According to PET-MAD-S 1.6 (machine-learned potential), Cl1 F6 Li1 (No. 148) (remark: doubtful: it relaxed to a cell whose proportions differ from the given one's by over 8%) has a cell volume per atom of 13 A^3/atom.
According to optB88-vdW, Ba2 Ge1 N4 Si1 (No. 82) has a cell volume per atom of 16 A^3/atom.
According to MACE-MPA-0 (machine-learned potential), Ba1 O8 Se2 Sr1 (No. 164) has a cell volume per atom of 19 A^3/atom.
At the DFT (PBEsol) level, Cd2 Cl2 F4 Li1 Tl1 (No. 107) (at 1 GPa) shows a cell volume per atom of 20 A^3/atom.